Simulation summary

diamond cubic Si in Fd-3m, B on Si's site next to S on Si's site, charge 0, spin 1/2, about C3v symmetry, nucleus: Si with 4 Si at 2.36 Å, 9.33 Å from the atom with the most spin, mean of 3 alike; HSE (remark: probably depends on the cell's size; rough, as it's sensitive to the k-mesh; the isotropic part lacks core polarization); ²⁹Si HFC Axx (principal value of smallest magnitude) -16.6 MHz; intermediate-magnitude principal value of the ²⁹Si hyperfine tensor -16.9 MHz; ²⁹Si HF tensor principal value Aii (largest in magnitude) -17.2 MHz
3C-silicon carbide in F4̄3m, carbon divacancy, 3C polytype, charge +1, spin 1/2, about Cs symmetry, nucleus: Si with 4 C at 1.88 to 1.90 Å, 3.06 Å from the atom with the most spin, mean of 2 alike; HSE (remark: the isotropic part lacks core polarization); ²⁹Si HFC Axx (principal value of smallest magnitude) -6.69 MHz; intermediate-magnitude principal value of the ²⁹Si hyperfine tensor -6.85 MHz; ²⁹Si HF tensor principal value Aii (largest in magnitude) -10.4 MHz